Task: estimate the DFT (r2SCAN) result for Tl2CdPbBr6 (thallium cadmium lead bromide) (R3).
Answer: formation energy -1.12 eV per atom

Task: estimate the PET-OMat-S+D3(BJ) (machine-learned potential) result for NaLi2ScP2 (sodium lithium scandium phosphide) (P-3m1).
Answer: formation energy -0.92 eV per atom

Task: estimate the DFT (r2SCAN) result for Cs3P (P6/mmm).
Answer: formation energy -0.20 eV per atom

Task: estimate the MACE-MPA-0 (machine-learned potential) result for A15 V3As (Pm-3n).
Answer: formation energy -0.38 eV per atom

Q: What does PET-OMat-S (machine-learned potential) give for Ti3Ta2NbCu3Ru3 (Cmm2)?
A: The formation energy is -0.25 eV per atom.

Q: What does DFT (r2SCAN) give for CsKNa2Se2 (cesium potassium sodium selenide) (P4mm)?
A: The formation energy is -1.30 eV per atom.

Task: estimate the PET-MAD-S 1.6 (machine-learned potential) result for FeB-type ZrGe.
Answer: formation energy -0.88 eV per atom

Q: What does DFT (r2SCAN) give for KTlIn2Cl4 (P2/m)?
A: The formation energy is -1.30 eV per atom.